Calculated properties

| formula | symmetry | theory | calculated Eg [eV] |
|---|---|---|---|
| InGaAl4N6 | P3m1 | HSE06@PBE | 2.62 |